First-principles data

| formula | case | theory | remark | result |
|---|---|---|---|---|
| wurtzite ZnO with Na on 4.17% of the cation sites and Ga on 4.17% of the cation sites | stress-free, one quasi-random Zn44Na2Ga2O48 cell | HSE06 hybrid DFT | this method missed its lab check | calculated band gap Eg (counting any defect levels) 2.48 eV |
| 180° ferroelectric domain wall lying in the (31-40) plane of wurtzite GaN | IDB* structure, kink-kink separation 3.5 cells, kink-mediated wall motion using the existing kinks, ε_biax = +5% (⊥ polar axis) | HSE06 on r²SCAN+rVV10 geometries | not checked against measurements; small changes of the gap are unreliable | calculated band gap Eg (of a single domain, on the supercell's k-mesh) 2.51 eV; calculated band gap Eg (with the walls, on the supercell's k-mesh) 2.48 eV; VBM shift relative to a single domain 0.02 eV; conduction band minimum relative to that of a single domain 0.00 eV |
| O-deficient, Nd-doped monoclinic HfO2 (P21/c), 18.8% of cation sites holding Nd and 4.69% of O sites empty for charge neutrality | σ = 0, single SQS configuration, Hf26Nd6O61 | HSE06 on r²SCAN+rVV10 geometries | not checked against measurements; 4f levels left out | calculated band gap Eg (counting any defect levels) 5.56 eV |
| Sc-doped wurtzite GaN with Sc on 66.7% of cation sites | σ = 0, single SQS configuration, Sc32Ga16N48 | r2SCAN meta-GGA | the same calculation in HSE06 missed its lab check | calculated band gap Eg (counting any defect levels) 1.85 eV |
| rutile-phase TiO2 containing 2 Al in place of Ti and 1 vacant O site per 8 formula units | lowest arrangement found, (101) film strained 50% of the way to the lattice of SnO2, space group P1 | DFT (PBEsol) | not checked against measurements | calculated band gap Eg 2.17 eV |
| tetragonal (P42/nmc) HfO2 with Ta on 3.12% of the cation sites and N on 1.56% of the anion sites | stress-free, one quasi-random Hf31TaO63N cell | HSE06 on r²SCAN+rVV10 geometries | not checked against measurements; the tetragonal cell is distorted, and is tetragonal only on average | calculated band gap Eg (counting any defect levels) 5.49 eV |
| SrTiO3-based perovskite alloy with 2 La on the Sr sublattice and 2 Sc on the Ti sublattice per 8 formula units | one quasi-random cell, stress-free, space group Cc | DD-PBE0 on r²SCAN+rVV10 geometries | not checked against measurements | calculated band gap Eg 3.87 eV |
| antipolar orthorhombic (Pbca) ZrO2 with Si on 12.5% of the cation sites, with the dopants filling adjacent cation planes in turn, normal to the polar phase's c axis | stress-free, Zr28Si4O64 cell | HSE06 on r²SCAN+rVV10 geometries | not checked against measurements | calculated band gap Eg (counting any defect levels) 5.11 eV |